Simulation summary

PBEsol predicts that AgBiF6Li2 (#146) has a Hill shear modulus of 17.80 GPa, a Hill-averaged Young's modulus of 46.45 GPa, an elastic modulus C11 of 76.37 GPa, an elastic modulus C12 of 39.05 GPa and an elastic modulus C13 of 22.31 GPa. HSE06 gives Al2GaN4Y (#25) (+1.2% axial strain in the [010] direction) (remark: without LO-TO splitting) a highest Γ-point phonon frequency of 732 1/cm. HSE06 predicts that Ga4HgP4Se (#160) has a lattice constant a of 3.915 Å, a c-axis length of 49.29 Å, a crystallographic density D_x of 5.195 g/cm^3, an avg. NN distance r_NN of 2.387 Å, a d_min(Hg–first shell) of 2.441 Å and a d_max from Hg to its first coordination shell of 2.663 Å. HSE06 predicts that B2Rh3Sc (#191) has a theoretical band gap E_g of 0.00 eV. r2SCAN predicts that Ba4BrI4P (#12) (-0.8% biaxial strain parallel to (100)) has an ε_s of 8.3. PBEsol gives C2NTi3 (#164) (in the unit cell of Zr3C2N) a ρλ along the c-axis of 24.40 10⁻¹⁶ Ω m². r2SCAN gives Al2As5In5Sb2 (#160) an atomic volume of 28.7 A^3/atom. PBEsol predicts that InAl3N4 (P3m1) (+2.4% biaxial strain in the (0001) plane) has a theoretical lowest direct band-gap energy E_dir of 1.525 eV.